First-principles data

r²SCAN gives CsZnNbTe4 in I-4 a formation energy of -0.69 eV/atom. rev-vdW-DF2 predicts that BaPdBr6 in R-3 has a formation energy of -0.99 eV/atom. r²SCAN gives LiAsP2O7 in P1 (spin polarization neglected) a formation energy of -2.06 eV/atom. r²SCAN+rVV10 predicts that LaRu2Al2B in P4/mmm has a formation energy of -0.67 eV/atom. r²SCAN+rVV10 gives Na4ZnPCl3 in P-3m1 a formation energy of -1.61 eV/atom. HSE06 gives Ba2YNbO6 in Fm-3m a formation energy of -3.21 eV/atom. r²SCAN gives NbSb in P63/mmc a formation energy of -0.20 eV/atom. LDA gives FeOCl-type TiNBr a formation energy of -1.58 eV/atom.